Within rev-vdW-DF2, an ordered monolayer of the alkyne C20H38 (R-C≡CH → RCC* + ½ H2, R = octadecyl) on bare Ni(111) surface (5.5 × 10¹⁴ molecules/cm², 2 per cell) is found to have a number of gauche defects in the tails of 0 per cell, an average number of bonds anchoring the adsorbate to the surface of 5.5 per molecule and an average C(molecule)–Ni(surface) bond distance of 1.96 angstrom.
Within rev-vdW-DF2, an ordered monolayer of the phosphonic acid C4H11O3P (R-PO(OH)2 → RPO3H* + H*, R = butyl, H* on a surface anion) on clean rutile SnO$_2$(110) (4.66 × 10¹⁴ molecules/cm², 2 per cell) (remark: sensitive to the slab's thickness; not every molecule is bonded to the surface; protons moved, so the layer isn't quite the equation's product) is found to have a number of gauche defects in the tails of 0 per cell, an average number of bonds anchoring the adsorbate to the surface of 1 per molecule and an average O(molecule)–Sn(surface) bond distance of 2.12 angstrom.
Within rev-vdW-DF2, an ordered monolayer of the carboxylic acid C12H22O2 (R-COOH → RCOO* + H*, R = undec-10-enyl, H* on a surface anion) on bare wurtzite ZnO(10$\bar{1}$0) (4.47 × 10¹⁴ molecules/cm², 3 per cell) is found to have a number of gauche defects in the tails of 0 per cell, an average number of bonds anchoring the adsorbate to the surface of 1.33 per molecule and an average O(molecule)–Zn(surface) bond distance of 1.96 angstrom.
An ordered monolayer of the carboxylic acid C9H18O2 (R-COOH → RCOO* + H*, R = octyl, H* on a surface anion) on clean monoclinic ZrO$_2$(001) (2.48 × 10¹⁴ molecules/cm², 2 per cell) was studied in rev-vdW-DF2 (remark: includes a rearrangement of the surface), where its number of gauche defects in the tails equals 0 per cell, its average number of bonds anchoring the adsorbate to the surface equals 2 per molecule and its average O(molecule)–Zr(surface) bond distance equals 2.21 angstrom.
Within rev-vdW-DF2, an ordered monolayer of the carboxylic acid C5H10O2 (R-COOH → RCOO* + H*, R = butyl, H* on a surface anion) on bare tetragonal SrTiO3(001), SrO-ended (3.3 molecules per nm², 1 per cell) is found to have a number of gauche defects in the tails of 0 per cell, an average number of bonds anchoring the adsorbate to the surface of 4 per molecule and an average O(molecule)–Sr(surface) bond distance of 2.69 angstrom.
Within rev-vdW-DF2, an ordered monolayer of the carboxylic acid C13H26O2 (R-COOH → RCOO* + ½ H2, R = dodecyl) on bare Re(0001) surface (5.08 × 10¹⁴ molecules/cm², 1 per cell) is found to have a number of gauche defects in the tails of 0 per cell, an average number of bonds anchoring the adsorbate to the surface of 2 per molecule and an average O(molecule)–Re(surface) bond distance of 2.13 angstrom.
An ordered monolayer of the alkyne C12H5F17 (R-C≡CH → RCC* + ½ H2, R = 1H,1H,2H,2H-perfluorodecyl) on bare Ag(111) surface (3.47 × 10¹⁴ molecules/cm², 1 per cell) was studied in rev-vdW-DF2, where its number of gauche defects in the tails equals 0 per cell, its average number of bonds anchoring the adsorbate to the surface equals 3 per molecule and its average C(molecule)–Ag(surface) bond distance equals 2.32 angstrom.
Within rev-vdW-DF2, an ordered monolayer of the carboxylic acid C19H38O2 (R-COOH → RCOO* + H*, R = octadecyl, H* on a surface anion) on bare hexagonal La2O3(0001) (3.74 molecules per nm², 2 per cell) (remark: includes a rearrangement of the surface) is found to have a number of gauche defects in the tails of 0 per cell, an average number of bonds anchoring the adsorbate to the surface of 3 per molecule and an average O(molecule)–La(surface) bond distance of 2.71 angstrom.
Within rev-vdW-DF2, an ordered monolayer of the sulfonic acid C12H26O3S (R-SO3H → RSO3* + ½ H2, R = dodecyl) on bare Au(111) surface (3.92 × 10¹⁴ molecules/cm², 2 per cell) (remark: without the herringbone reconstruction) is found to have a number of gauche defects in the tails of 0 per cell, an average number of bonds anchoring the adsorbate to the surface of 2 per molecule and an average O(molecule)–Au(surface) bond distance of 2.31 angstrom.